formula, symmetry, system, functional, remark, result
beta-Si3N4, P63/m, "Ti on Si's site, in its lowest form at each charge", HSE06, the supercell may bias an open shell's anisotropy; not checked against measurements, "lowest eigenvalue of the elastic dipole tensor in charge state -2, with the Fermi level at the VBM (positive for lattice expansion) 9.1 eV; elastic dipole tensor, middle principal component, q = -2, EF at VBM, positive if the defect expands the lattice 23.1 eV; maximum principal elastic dipole, charge -2, EF − E_VBM = 0 (positive for expansion) 24.8 eV"
β-Ga2O3, C2/m, "Ca on Ga's site, in its lowest form at each charge", DD-r2SCAN, the supercell may bias an open shell's anisotropy; not checked against measurements, "lowest eigenvalue of the elastic dipole tensor in charge state +1, with the Fermi level at the VBM (positive for lattice expansion) 12.6 eV; elastic dipole tensor, middle principal component, q = +1, EF at VBM, positive if the defect expands the lattice 17.0 eV; maximum principal elastic dipole, charge +1, EF − E_VBM = 0 (positive for expansion) 21.0 eV"
zinc-blende AlAs, -, "H at an interstitial site (Hᵢ), ground-state configuration in each charge state", HSE06, not checked against measurements, "lowest eigenvalue of the elastic dipole tensor in charge state +1, with the Fermi level at the VBM (positive for lattice expansion) 3.9 eV; elastic dipole tensor, middle principal component, q = +1, EF at VBM, positive if the defect expands the lattice 3.9 eV; maximum principal elastic dipole, charge +1, EF − E_VBM = 0 (positive for expansion) 7.2 eV"
zinc-blende Si₀.₅Ge₀.₅, -, "Y replacing Si (YSi), ordered alloy, ground-state structure in each charge state", DD-r2SCAN, not checked against measurements, "lowest eigenvalue of the elastic dipole tensor in charge state +1, with the Fermi level at the VBM (positive for lattice expansion) 3.6 eV; elastic dipole tensor, middle principal component, q = +1, EF at VBM, positive if the defect expands the lattice 7.0 eV; maximum principal elastic dipole, charge +1, EF − E_VBM = 0 (positive for expansion) 12.4 eV"
WC-type TaN, -, "B at an interstitial site (Bᵢ), at the lowest point of the migration energy curve", RPBE, a rival form or path lies close; not checked against measurements, minimum principal component of the elastic dipole tensor (positive = expansive) 14.5 eV; median of the three elastic dipole tensor eigenvalues (positive when the crystal tends to expand) 16.0 eV; maximum eigenvalue of the elastic dipole tensor Pij (positive = expansive) 34.8 eV
diamond cubic Si, "Fd3̄m, No. 227", "B–Cr defect pair (B(Si)–Crᵢ), ground-state configuration in each charge state", r2SCAN, -, "lowest eigenvalue of the elastic dipole tensor in charge state 0 (positive for lattice expansion) -7.6 eV; median of the three elastic dipole tensor eigenvalues for the defect with charge 0 (positive when the crystal tends to expand) -4.9 eV; highest principal component of the elastic dipole tensor, P_max (charge state 0, positive for expansion of the host) -4.9 eV"
3C-SiC, F-43m, "vacancy of C, in its lowest form at each charge", r2SCAN, not checked against measurements, "lowest eigenvalue of the elastic dipole tensor in charge state +1, with the Fermi level at the VBM (positive for lattice expansion) -4.8 eV; elastic dipole tensor, middle principal component, q = +1, EF at VBM, positive if the defect expands the lattice -4.8 eV; maximum principal elastic dipole, charge +1, EF − E_VBM = 0 (positive for expansion) 5.6 eV"
tetragonal GeO₂, -, "vacancy on the O sublattice (VO), ground-state configuration in each charge state", HSE06, not checked against measurements, "lowest eigenvalue of the elastic dipole tensor in charge state +2, with the Fermi level at the VBM (positive for lattice expansion) -4.6 eV; elastic dipole tensor, middle principal component, q = +2, EF at VBM, positive if the defect expands the lattice 7.5 eV; maximum principal elastic dipole, charge +2, EF − E_VBM = 0 (positive for expansion) 14.8 eV"
monoclinic InGaZnO₄, "P2/m, No. 10", "H at an interstitial site (Hᵢ), cation-ordered structure, lowest-energy configuration for each charge state", DD-r2SCAN, not checked against measurements, "lowest eigenvalue of the elastic dipole tensor in charge state +1, with the Fermi level at the VBM (positive for lattice expansion) 1.4 eV; elastic dipole tensor, middle principal component, q = +1, EF at VBM, positive if the defect expands the lattice 4.5 eV; maximum principal elastic dipole, charge +1, EF − E_VBM = 0 (positive for expansion) 10.5 eV"
monoclinic HfO₂, -, "Fe at an interstitial site (Feᵢ), at the lowest point of the migration energy curve", PBEsol, the supercell may bias an open shell's anisotropy; not checked against measurements, "lowest eigenvalue of the elastic dipole tensor in charge state 0 (positive for lattice expansion) 1.2 eV; median of the three elastic dipole tensor eigenvalues for the defect with charge 0 (positive when the crystal tends to expand) 6.3 eV; highest principal component of the elastic dipole tensor, P_max (charge state 0, positive for expansion of the host) 13.1 eV"
zinc-blende GaAs, -, "Cl replacing As (ClAs), ground-state configuration in each charge state", HSE06, -, "lowest eigenvalue of the elastic dipole tensor in charge state 0 (positive for lattice expansion) -8.3 eV; median of the three elastic dipole tensor eigenvalues for the defect with charge 0 (positive when the crystal tends to expand) 2.9 eV; highest principal component of the elastic dipole tensor, P_max (charge state 0, positive for expansion of the host) 8.2 eV"
diamond-cubic Ge, Fd-3m, "B on Ge's site next to P on Ge's site, in its lowest form at each charge", DD-r2SCAN, -, "lowest eigenvalue of the elastic dipole tensor in charge state 0 (positive for lattice expansion) -12.9 eV; median of the three elastic dipole tensor eigenvalues for the defect with charge 0 (positive when the crystal tends to expand) -12.3 eV; highest principal component of the elastic dipole tensor, P_max (charge state 0, positive for expansion of the host) -12.3 eV"
B31 NiSi, -, "F at an interstitial site (Fᵢ), at the lowest point of the migration energy curve", r2SCAN, a rival form or path lies close; not checked against measurements, minimum principal component of the elastic dipole tensor (positive = expansive) 12.8 eV; median of the three elastic dipole tensor eigenvalues (positive when the crystal tends to expand) 17.8 eV; maximum eigenvalue of the elastic dipole tensor Pij (positive = expansive) 23.4 eV
wurtzite ZnO, "P6₃mc, No. 186", "vacancy on the O sublattice (VO), ground-state configuration in each charge state", HSE06, not checked against measurements, "lowest eigenvalue of the elastic dipole tensor in charge state +2, with the Fermi level at the VBM (positive for lattice expansion) 11.1 eV; elastic dipole tensor, middle principal component, q = +2, EF at VBM, positive if the defect expands the lattice 14.4 eV; maximum principal elastic dipole, charge +2, EF − E_VBM = 0 (positive for expansion) 14.4 eV"
α-Al2O3, R-3c, "Ta on Al's site, in its lowest form at each charge", DD-r2SCAN, the supercell may bias an open shell's anisotropy; not checked against measurements, "lowest eigenvalue of the elastic dipole tensor in charge state +1, with the Fermi level at the VBM (positive for lattice expansion) 12.7 eV; elastic dipole tensor, middle principal component, q = +1, EF at VBM, positive if the defect expands the lattice 15.9 eV; maximum principal elastic dipole, charge +1, EF − E_VBM = 0 (positive for expansion) 20.5 eV"
cubic Sc2O3, Ia-3, "vacancy of O, in its lowest form at each charge", HSE06, not checked against measurements, "lowest eigenvalue of the elastic dipole tensor in charge state +2, with the Fermi level at the VBM (positive for lattice expansion) 1.0 eV; elastic dipole tensor, middle principal component, q = +2, EF at VBM, positive if the defect expands the lattice 3.5 eV; maximum principal elastic dipole, charge +2, EF − E_VBM = 0 (positive for expansion) 6.1 eV"
monoclinic ordered Hf₀.₅Zr₀.₅O₂, "Pc, No. 7", "Ta replacing Hf (TaHf), ordered alloy, ground-state structure in each charge state", HSE06, not checked against measurements, "lowest eigenvalue of the elastic dipole tensor in charge state +1, with the Fermi level at the VBM (positive for lattice expansion) -7.4 eV; elastic dipole tensor, middle principal component, q = +1, EF at VBM, positive if the defect expands the lattice -5.4 eV; maximum principal elastic dipole, charge +1, EF − E_VBM = 0 (positive for expansion) -1.5 eV"
cubic In₂O₃, -, "Fe replacing In (FeIn), ground-state configuration in each charge state", DD-r2SCAN, the supercell may bias an open shell's anisotropy; not checked against measurements, "lowest eigenvalue of the elastic dipole tensor in charge state +1, with the Fermi level at the VBM (positive for lattice expansion) -12.5 eV; elastic dipole tensor, middle principal component, q = +1, EF at VBM, positive if the defect expands the lattice -8.9 eV; maximum principal elastic dipole, charge +1, EF − E_VBM = 0 (positive for expansion) -4.8 eV"
cubic BAs, "F4̄3m, No. 216", "vacancy on the As sublattice (VAs), ground-state configuration in each charge state", DD-r2SCAN, the same atoms are lower as another defect; the spin is unsure; not checked against measurements, "lowest eigenvalue of the elastic dipole tensor in charge state -1, with the Fermi level at the VBM (positive for lattice expansion) -4.9 eV; elastic dipole tensor, middle principal component, q = -1, EF at VBM, positive if the defect expands the lattice -0.6 eV; maximum principal elastic dipole, charge -1, EF − E_VBM = 0 (positive for expansion) -0.6 eV"
hexagonal GaN, -, "Sb replacing N (SbN), ground-state configuration in each charge state", r2SCAN, the spin is unsure; not checked against measurements, "lowest eigenvalue of the elastic dipole tensor in charge state +2, with the Fermi level at the VBM (positive for lattice expansion) 28.5 eV; elastic dipole tensor, middle principal component, q = +2, EF at VBM, positive if the defect expands the lattice 28.5 eV; maximum principal elastic dipole, charge +2, EF − E_VBM = 0 (positive for expansion) 31.6 eV"
zinc-blende GaP, "F4̄3m, No. 216", "vacancy–H defect pair (V(P)–Hᵢ), ground-state configuration in each charge state", DD-r2SCAN, not checked against measurements, "lowest eigenvalue of the elastic dipole tensor in charge state -1, with the Fermi level at the VBM (positive for lattice expansion) -16.6 eV; elastic dipole tensor, middle principal component, q = -1, EF at VBM, positive if the defect expands the lattice -3.9 eV; maximum principal elastic dipole, charge -1, EF − E_VBM = 0 (positive for expansion) 2.3 eV"
cubic Cu, "Fm3̄m, No. 225", "Ti–vacancy defect pair (TiCu–VCu), at the lowest point of the migration energy curve", r2SCAN, a rival form or path lies close; the same calculation in PBEsol missed its lab check, minimum principal component of the elastic dipole tensor (positive = expansive) -1.6 eV; median of the three elastic dipole tensor eigenvalues (positive when the crystal tends to expand) 1.0 eV; maximum eigenvalue of the elastic dipole tensor Pij (positive = expansive) 2.0 eV
B1 MgO, -, "O self-interstitial (Oᵢ), ground-state configuration in each charge state", DD-r2SCAN, the supercell may bias an open shell's anisotropy; not checked against measurements, "lowest eigenvalue of the elastic dipole tensor in charge state +1, with the Fermi level at the VBM (positive for lattice expansion) 11.1 eV; elastic dipole tensor, middle principal component, q = +1, EF at VBM, positive if the defect expands the lattice 14.4 eV; maximum principal elastic dipole, charge +1, EF − E_VBM = 0 (positive for expansion) 18.9 eV"
alpha-W, -, "Si–vacancy defect pair (SiW–VW), at the lowest point of the migration energy curve", r2SCAN, the same calculation in PBEsol missed its lab check, minimum principal component of the elastic dipole tensor (positive = expansive) -18.4 eV; median of the three elastic dipole tensor eigenvalues (positive when the crystal tends to expand) -16.3 eV; maximum eigenvalue of the elastic dipole tensor Pij (positive = expansive) -16.3 eV
CuAu-I ordered In₀.₅Ga₀.₅As, -, "Ru replacing Ga (RuGa), ordered alloy, ground-state structure in each charge state", DD-r2SCAN, not checked against measurements, "lowest eigenvalue of the elastic dipole tensor in charge state 0 (positive for lattice expansion) -4.1 eV; median of the three elastic dipole tensor eigenvalues for the defect with charge 0 (positive when the crystal tends to expand) -3.3 eV; highest principal component of the elastic dipole tensor, P_max (charge state 0, positive for expansion of the host) 2.4 eV"
wurtzite AlN, "P6₃mc, No. 186", "Au replacing Al (AuAl), ground-state configuration in each charge state", r2SCAN, not checked against measurements, "lowest eigenvalue of the elastic dipole tensor in charge state 0 (positive for lattice expansion) 9.2 eV; median of the three elastic dipole tensor eigenvalues for the defect with charge 0 (positive when the crystal tends to expand) 11.1 eV; highest principal component of the elastic dipole tensor, P_max (charge state 0, positive for expansion of the host) 16.6 eV"
rutile SnO₂, -, "Co at an interstitial site (Coᵢ), at the lowest point of the migration energy curve", r2SCAN, the supercell may bias an open shell's anisotropy; not checked against measurements, "lowest eigenvalue of the elastic dipole tensor in charge state +2, with the Fermi level at the VBM (positive for lattice expansion) 5.5 eV; elastic dipole tensor, middle principal component, q = +2, EF at VBM, positive if the defect expands the lattice 9.1 eV; maximum principal elastic dipole, charge +2, EF − E_VBM = 0 (positive for expansion) 15.2 eV"
alpha-MoSi2, I4/mmm, Al on Mo's site, r2SCAN, not checked against measurements, minimum principal component of the elastic dipole tensor (positive = expansive) 0.3 eV; median of the three elastic dipole tensor eigenvalues (positive when the crystal tends to expand) 6.1 eV; maximum eigenvalue of the elastic dipole tensor Pij (positive = expansive) 6.1 eV
baddeleyite (ZrO₂), -, "Si replacing Zr (SiZr), ground-state configuration in each charge state", HSE06, the supercell may bias an open shell's anisotropy; not checked against measurements, "lowest eigenvalue of the elastic dipole tensor in charge state -1, with the Fermi level at the VBM (positive for lattice expansion) -0.1 eV; elastic dipole tensor, middle principal component, q = -1, EF at VBM, positive if the defect expands the lattice 3.0 eV; maximum principal elastic dipole, charge -1, EF − E_VBM = 0 (positive for expansion) 7.7 eV"
alpha-Co, -, "Ge–vacancy defect pair (GeCo–VCo), at the lowest point of the migration energy curve", PBEsol, a rival form or path lies close; the same calculation in RPBE missed its lab check, minimum principal component of the elastic dipole tensor (positive = expansive) -3.3 eV; median of the three elastic dipole tensor eigenvalues (positive when the crystal tends to expand) -2.7 eV; maximum eigenvalue of the elastic dipole tensor Pij (positive = expansive) -1.7 eV
hexagonal La₂O₃, -, "H–H defect pair (Hᵢ–Hᵢ), ground-state configuration in each charge state", r2SCAN, not checked against measurements, "lowest eigenvalue of the elastic dipole tensor in charge state +2, with the Fermi level at the VBM (positive for lattice expansion) 8.4 eV; elastic dipole tensor, middle principal component, q = +2, EF at VBM, positive if the defect expands the lattice 11.1 eV; maximum principal elastic dipole, charge +2, EF − E_VBM = 0 (positive for expansion) 16.1 eV"
α-quartz SiO2, P3221, "interstitial H next to interstitial O, in its lowest form at each charge", r2SCAN, not checked against measurements, "lowest eigenvalue of the elastic dipole tensor in charge state -1, with the Fermi level at the VBM (positive for lattice expansion) 2.2 eV; elastic dipole tensor, middle principal component, q = -1, EF at VBM, positive if the defect expands the lattice 6.1 eV; maximum principal elastic dipole, charge -1, EF − E_VBM = 0 (positive for expansion) 8.1 eV"